We ran PBEsol + Landauer transport on the Mn-decorated Σ19 (116)/[1-10] STGB in BCC Mo (substituting for Mo, 1.63 solute atoms per nm²) (remark: the same calculation in r2SCAN missed its lab check on pure metals' clean boundaries; what a magnetic solute adds depends strongly on the functional; the functionals differ on the solute's moment; may not be converged; its magnetic state is unsure) and found that its specific resistance of the spin-up channel is 1.52 fΩ m² and its spin-down specific resistance is 1.52 fΩ m².
We ran ωB97M-V//ωB97X-D3(BJ) on the gas-phase ion-pair formation e⁻ + CuH(dmap) → CuH⁻ + dmap⁺ (rearranged) + e⁻ (dmap: 1-dimethylamino-2-propoxo) (remark: not checked against measurements) and found that its thermochemical reaction threshold ΔE(0 K) is 7.11 eV.
When an unsupported Ø 0.95 nm nanowire with [100] axial orientation, made of iridium monosilicide (Pnma, No. 62) (28 atoms per repeat, as Ir14Si14) is calculated with r²SCAN (remark: not checked against measurements), the excess energy with respect to bulk at 0 K is 0.790 eV per atom and the (E − E_bulk)/A at 0 K (A the nominal surface area) is 2.13 J m⁻².
When a surface O atom (bonded to 2 Hf; accepting an H bond from N; 1.4 Å below the adsorbate-free surface's top heavy atom) beside reacted Sn(NMe2)4 (turned into C8H25N4Sn (with H from the slab, on Hf and O)) on amorphous HfO2 with 6.7 OH per nm² (coverage 0.84 per nm²) is calculated with r²SCAN+rVV10 (remark: one small patch, and a learned potential made the glass; other products may be lower), the minimum bond distance r_min(O–Hf) is 2.00 angstrom, the distance from O to its farthest bonded Hf neighbor is 2.02 angstrom and the H···A contact length of the accepted hydrogen bond (D = N) is 1.70 angstrom.
We ran r²SCAN+rVV10 on a C atom (in C13H17HfO; bonded to 3 H and C; C-C 1.47 Å) of reacted Hf(MeCp)2Me(OMe) (split into C13H17HfO (on Ru) and CH3 (on Ru)) on bare Ru(0001) (coverage 0.63 per nm²) (remark: other products may be lower) and found that its minimum bond distance r_min(C–H) is 1.09 angstrom, its distance from C to its farthest bonded H neighbor is 1.13 angstrom and its height h above the top non-H atom of the adsorbate-free slab is 2.7 angstrom.
When the NbCl3 + F⁺ + 2e⁻ channel in the electron ionization of gas-phase NbFCl3 is calculated with CCSD(T)//ωB97X-D3(BJ) (remark: not checked against measurements), the thermochemical reaction threshold ΔE(0 K) is 22.90 eV.
We ran r²SCAN on wurtzite Al0.75Sc0.25N in which Zn replaces 8.33% of the cations and O replaces 8.33% of the anions (stress-free, one quasi-random Al32Sc12Zn4N44O4 cell) (remark: the same calculation in HSE06 missed its lab check) and found that its calculated band gap (counting any defect levels) is 3.48 eV.
When N on As's site in free-standing monolayer arsenene (buckled honeycomb) is calculated with HSE06 (remark: such sites, shapes and spins missed their lab check), the M_tot (spin only, q = +1) is 1 μB, the dNN(N–As), q = +1 is 1.94 angstrom, the net Bader charge of N in the +1 charge state is -1.27 e, the M_tot (spin only, q = 0) is 0.0 μB, the dNN(N–As), q = 0 is 1.95 angstrom and the net Bader charge of N in the 0 charge state is -1.36 e.
We ran HSE06-D3(BJ) on r²SCAN+rVV10 geometries on a single He atom interacting with a perfect free-standing monolayer of 1H-WS2 (in its well within the opening) and found that its calculated Γ-point energy gap Eg in a supercell with 81 sheet atoms is 1.35 eV.
When the aqueous-phase reaction of HF, aided by H3O⁺, with the silicon nitride model compound Si(NHSiH3)(NH2)2-NH2 to break the Si–N bond (3 further explicit waters, etchant at 1 mol/L, its parts already together, associative path) is calculated with ωB97M-V/C-PCM//B3LYP-D4 (remark: this method missed its lab check; the change with temperature is unreliable; ωB97M-V's Si-N barriers are far below those from measured etch rates), the log10 of the Eyring rate constant per bond (s⁻¹) at 80 °C and 1 M preassociated etchant is 8.3.
When a perovskite cell of 4 SrTiO3 units with co-substitution of 1 Sr by La and 1 Ti by Al (lowest arrangement found, (001) film clamped to the lattice of SrVO3, space group P2, pseudocubic axes a ≤ b) is calculated with LDA (remark: not checked against measurements; for one orientation of the dopants), the a-axis lattice constant is 3.776 angstrom, the unit cell parameter b is 3.776 angstrom, the c is 3.883 angstrom, the unit-cell volume per formula unit (V/Z) is 55.38 Å^3 and the mean interoctahedral B–X–B bond angle is 170.4 deg.
When N_O in amorphous In-Ga-Zn-O (In:Ga:Zn = 1:4:1) (at an O site originally bonded to Ga at 1.83 Å, Ga at 1.92 Å, Ga at 2.15 Å, Fermi level at the conduction band minimum, against ½N2 and ½O2) is calculated with r²SCAN (remark: a learned potential made the glass; not checked against measurements, and a related check on crystals missed; one site in one model; includes a lasting rearrangement of the glass), the E_form, charge state +1 is 5.44 eV.